{"formula": "Bi2ClScSe4", "sg": "C2/m", "xc": "DFT-PBEsol", "mean Se–neighbor distance (3 nearest neighbors) [Å]": 2.747}
{"formula": "Cl2Cu3SSe", "sg": "C2", "xc": "DFT (r2SCAN)", "mean Se–neighbor distance (3 nearest neighbors) [Å]": 2.288, "mean S–neighbor distance (3 nearest neighbors) [Å]": 2.153}
{"formula": "PtSeTa2Te5", "sg": "Cm", "xc": "r²SCAN+rVV10", "mean Se–neighbor distance (3 nearest neighbors) [Å]": 2.675, "mean Te–neighbor distance (3 nearest neighbors) [Å]": 2.773}
{"formula": "In2MgSe2Te2", "sg": "C2", "xc": "hybrid DFT (HSE06)", "mean Se–neighbor distance (3 nearest neighbors) [Å]": 2.616}
{"formula": "Cr2NbS5Se", "sg": "Cm", "xc": "r²SCAN+rVV10", "mean Se–neighbor distance (3 nearest neighbors) [Å]": 2.507, "mean S–neighbor distance (3 nearest neighbors) [Å]": 2.407}
{"formula": "LuInTeSe", "sg": "Cm", "xc": "hybrid DFT (HSE06)", "mean Se–neighbor distance (3 nearest neighbors) [Å]": 2.805, "mean Te–neighbor distance (3 nearest neighbors) [Å]": 3.066}
{"formula": "Sn3Sb6Te7Se5", "sg": "P1", "xc": "r²SCAN+rVV10", "mean Se–neighbor distance (3 nearest neighbors) [Å]": 2.914}
{"formula": "Cr2NbSe6", "sg": "C2/m", "xc": "r²SCAN+rVV10", "mean Se–neighbor distance (3 nearest neighbors) [Å]": 2.532}